Simulation summary

Q: What does r2SCAN + Landauer transport give for Mn solute at the Σ9 (221)[1-10] STGB in fcc Cu (substitutional at Cu site, 5.21 solute atoms/nm²) (remark: this method missed its lab check on pure metals' clean boundaries; what a magnetic solute adds depends strongly on the functional; may not be converged)?
A: The spin-up RA product is 0.482 fΩ m² and the AR_↓ is 0.937 fΩ m².

Q: What does r2SCAN + Landauer transport give for Mn at the (10-11)[1-210] symmetric tilt boundary in hexagonal close-packed Ru (substitutional at Ru site, 1.52 solute atoms/nm²) (remark: this method missed its lab check on pure metals' clean boundaries; the functionals differ widely on the added resistance; what a magnetic solute adds depends strongly on the functional; the functionals differ on the solute's moment; may not be converged)?
A: The spin-up RA product is 0.691 fΩ m² and the AR_↓ is 0.787 fΩ m².

Task: estimate the PBEsol + Landauer transport result for Co segregated to the Σ11 (113)[1-10] symmetric tilt GB in face-centred cubic Rh (substitutional at Rh site, 2.78 solute atoms/nm²) (remark: the same calculation in r2SCAN missed its lab check on pure metals' clean boundaries; what a magnetic solute adds depends strongly on the functional; may not be converged).
Answer: spin-up RA product 0.539 fΩ m² and AR_↓ 0.468 fΩ m²

Q: What does PBEsol + Landauer transport give for Σ3 (112)[1-10] symmetric tilt grain boundary of CsCl-structured NiAl with substitutional Co on Al sites (solute coverage of 4.98 nm⁻²) (remark: the same calculation in r2SCAN missed its lab check on pure metals' clean boundaries; the solute changed the boundary's structure; the functionals differ widely on the added resistance; what a magnetic solute adds depends strongly on the functional; the functionals differ on the solute's moment; may not be converged; its magnetic state is unsure)?
A: The spin-up RA product is 1.27 fΩ m² and the AR_↓ is 1.63 fΩ m².

Q: What does LDA + Landauer transport give for the Σ29 (520)[001] symmetric tilt grain boundary in fluorite CoSi2 (remark: the same calculation in r2SCAN missed its lab check on pure metals' clean boundaries; its magnetic state is unsure)?
A: The spin-up RA product is 4.03 fΩ m² and the AR_↓ is 4.03 fΩ m².

Q: What does r2SCAN + Landauer transport give for the Σ9 (552)/(-1-12)[1-10] asymmetric tilt grain boundary in CsCl-type RuAl (remark: this method missed its lab check on pure metals' clean boundaries)?
A: The spin-up RA product is 2.91 fΩ m² and the AR_↓ is 2.85 fΩ m².